Calculated properties

* TiPdNiAu (No. 119), (100) surface, 9.6 Å thin film: MS-B86bl density of states within about 0.2 eV of the Fermi energy 0.752 states/eV per atom
* Ga<sub>7</sub>Al<sub>7</sub>O<sub>12</sub>F<sub>2</sub> (No. 2), dopants close together: r²SCAN shortest F–F distance 2.413 Å
* FeGeO<sub>3</sub> clinopyroxene, (110) surface, 13.0 Å thin film: r²SCAN avg. NN distance r<sub>NN</sub> 1.796 Å, slab thickness d between the centres of the outermost atoms 12.84 Å, shortest interatomic distance 1.716 Å
* Li<sub>2</sub>Mg<sub>2</sub>BiAs (No. 115), substitutional Sn impurity at the Bi site, dopant: Sn, 12.5%: EV93 theoretical largest eigenvalue gap in the neighborhood of the Fermi level 0.709 eV, theoretical energy separation between the highest filled and lowest empty states 0.000 eV
* NaLiTe (P4/nmm), (100) surface, 9.0 Å film: evGW0@r2SCAN theoretical E<sub>g</sub> 4.2 eV
* BSe (No. 160), freestanding sheet, number of layers: 2: HISS ionization potential (IP) 6.3 eV
* BaPd<sub>4</sub>B (No. 62), neutral B vacancy defect, periodic cell with 24 atoms: PBEsol density of states within about 0.4 eV of the Fermi energy 0.372 states/eV per atom
* Ge4SSe3 (P21), P substituting for S, 1 in 4: LDA (remark: doubtful: it includes the strain energy of another functional's geometry) ΔE<sub>sub</sub> 1.4 eV
* Y<sub>3</sub>RhPd<sub>2</sub>InSn<sub>2</sub> (No. 38), (110) surface, 7.1 Å thin film: HSE06 theoretical E<sub>g</sub> 0.0 eV
* Rb<sub>2</sub>RhCo<sub>2</sub>S<sub>4</sub> (No. 69), (110) surface, 7.4 Å thin film: HISS maximum atom-resolved spin moment 1.954 μB
* CsZnBr<sub>3</sub> (No. 12), (001) surface, 11.6 Å thin film: SevenNet-l3i5 (machine-learned potential) γ<sub>surf</sub> 0.0 J m⁻²
* PbBrI (No. 166), neutral Br self-interstitial, pure-element reservoirs, 24-atom supercell: MACE-MPA-0+D3(BJ) (machine-learned potential) formation energy E<sub>f</sub> -0.3 eV
* V3Mo2Pd (P4/mmm), (110) surface, 8.7 Å film: HSE06 theoretical E<sub>g</sub> 0.0 eV
* Mo<sub>3</sub>Zn<sub>2</sub>N (No. 213), (001) surface, 8.4 Å thin film: r²SCAN γ<sub>surf</sub> 2.5 J m⁻²
* DyTi<sub>2</sub>In<sub>3</sub>Ga (No. 42): PET-OMat-S (machine-learned potential) bulk modulus B<sub>0</sub> 77 GPa
* BaPt4B4 (I4/m): PET-OMat-S (machine-learned potential) formation energy from the elements -0.4 eV/atom
* AlSeI (No. 12), substitutional Bi impurity at the Se site, site fraction 1/12: r2SCAN+D3(BJ) cell spin magnetic moment 1 μB, maximum atom-resolved spin moment 0.291 μB
* DyCd<sub>2</sub> (No. 191): r²SCAN formation energy from the elements -0.4 eV/atom
* C15 ScNi<sub>2</sub>: PBEsol density of states within about 0.4 eV of the Fermi energy 0.804 states/eV per atom
* Sr<sub>2</sub>AuGe<sub>3</sub> (No. 69), neutral Au vacancy defect, pure-element reservoirs, 24-atom supercell: r²SCAN formation energy E<sub>f</sub> 1.3 eV
* TaNb4W5 (P4/mmm), neutral Nb-on-W antisite (site 2 of 3), 40-atom cell, from the pure elements: r2SCAN+rVV10 formation energy E<sub>f</sub> 0.2 eV
* In<sub>2</sub>GeTe (No. 122): PBEsol wavenumber of the lowest-lying optical phonon at the Brillouin zone centre (negative if imaginary) 37.14 1/cm
* ScInAl6N8 (C2/m): r²SCAN lattice constant a 19.53 Å, unit cell dimension b 2.957 Å, c 5.097 Å, interaxial angle β in the conventional cell 94.96 deg
* In<sub>3</sub>Al<sub>2</sub>AsSb<sub>4</sub> (No. 5), neutral Al self-interstitial, pure-element reservoirs, 30-atom supercell: HSE06 (remark: doubtful: it includes the strain energy of another functional's geometry) formation energy E<sub>f</sub> 2.7 eV